Calculated properties

| crystal | case | functional | remark | segregation energy relative to a substitutional site in bulk Mo (negative = favorable segregation) [eV] |
|---|---|---|---|---|
| Pd at the Σ13 (510)[001] symmetric tilt grain boundary in bcc Mo | substituting on the most compressed Mo site, one solute atom per 0.76 nm² | DFT (r2SCAN) | this method missed its lab check | -0.34 |